Formula & Symmetry & Case & Method & Remark & Result \\
\hline
monoclinic ZrO2 & P21/c & C on O's site next to Ta on Zr's site, charge 0, spin 1/2, on the O site with 4 Zr at a mean 2.21 Å, about C1 symmetry, nucleus: O with 3 Zr at 2.05 to 2.18 Å, 2.95 Å from the atom with the most spin & HSE06 & this charge is never the stable one & ¹⁷O isotropic hyperfine coupling constant -6.91 MHz; ¹⁷O anisotropic hfi parameter (A∥ − a)/2 -3.53 MHz; nuclear quadrupole coupling constant of ¹⁷O -0.64 MHz; η 0.20; spin-up minus spin-down electron count in the atom's Voronoi cell 0.024 electrons; s-orbital spin population in the atom's PAW sphere 0.001 electrons \\
rhombohedral BaTiO$_{3}$ & - & Rh-on-Ti substitution & r2SCAN & the spin is unsure & local magnetic moment on the Rh atom in charge state +1, within its PAW sphere 1.06 μ_B; local magnetic moment on the Rh atom in charge state 0, within its PAW sphere 0.60 μ_B; local magnetic moment on the Rh atom in charge state -2, within its PAW sphere 0.75 μ_B \\
the reaction NH3* → NH2* + H* on Ru(0001) precovered with 5.9 C2H5 per nm² & - & 1.02 nm² cell & optB88-vdW//rev-vdW-DF2 & not checked against measurements & ΔE of reaction with adsorbates at infinite separation -0.17 eV \\
wet-etch reaction in which liquid water breaks the Si-Si bond of silicon modeled as a Si(SiH$_{3}$)(OH)$_{2}$-SiH$_{3}$ cluster & - & microsolvated by 6 additional waters, in pure water, associative channel & PBE0-D3(BJ)/SMD//B3LYP-D4 & this method missed its lab check; in ωB97M-V/SMD it lies below a neighboring minimum, so is no barrier from that side & Gibbs free energy of the first transition state (Si-O bond formation and H transfer) relative to the separated reactants at 25 °C 62.9 kJ mol⁻¹ \\
α-quartz GeO$_{2}$ & P3$_{1}$21, trigonal & defect pair of an Al-on-Ge substitution and an Y-on-Ge substitution, charge -1, spin 1/2, about C1 symmetry, nucleus: Y with 4 O at 2.07 to 2.22 Å, part of the defect, 2.22 Å from the atom with the most spin & HSE06 & - & spin-up minus spin-down electron count in the atom's Voronoi cell -0.002 electrons; s-orbital spin population in the atom's PAW sphere -0.002 electrons; spin-up minus spin-down p occupation in the atom's PAW sphere 0.001 electrons; integrated d spin density inside the atomic PAW sphere -0.007 electrons; N$_{f}$↑ − N$_{f}$↓ in the atom's PAW sphere 0.001 electrons \\
β-Si$_{3}$N$_{4}$(0001) with 6.0 × 10¹⁴ NH$_{2}$/cm² and 6.0 × 10¹⁴ NH/cm² & - & etch step (*N)Si(OH)3 + H2O(g) + H2O(g) → *NH + H2O(g) + Si(OH)4(g) (H2O breaking the last Si-N back bond, with a second H2O as the proton's relay; once the site has reacted with 2 H2O), A$_{cell}$ = 1.50 nm² & transition-state theory on RPBE//r2SCAN+rVV10 & r2SCAN+rVV10 missed its lab check on barriers & decadic logarithm of the barrier-crossing rate constant in s⁻¹ from the adsorbed state at 25 °C -20.3; decadic logarithm of the barrier-crossing rate constant in s⁻¹ from the adsorbed state at 250 °C -6.1; decadic logarithm of the barrier-crossing rate constant in s⁻¹ from the adsorbed state at 600 °C 1.5 \\
In$_{2}$O$_{3}$ in the amorphous phase & - & O atom (bonded to 4 In; 3.22 Å from the defect) at an O vacancy holding two H (charge +2; as one H on metal and a hydroxyl; the missing O was bonded to 3 In; nearest metals In at 2.2 Å, In at 2.3 Å, In at 2.4 Å, In at 3.2 Å and In at 3.2 Å) & r2SCAN & such values missed their lab check; a learned potential made the glass & electric quadrupole coupling constant C_Q of the O-17 nucleus 1.79 MHz; quadrupole asymmetry parameter η 0.61 \\
alpha-Al$_{2}$O$_{3}$ & R$\bar{3}$c, rhombohedral & Bi-on-Al substitution, spin magnetic moments of 1 and 0 μB in charge states +1 and 0, respectively & HSE06 & - & donor level (+/0) above E$_{v}$ 2.78 eV; donor level (+/0) below E$_{c}$ 5.34 eV \\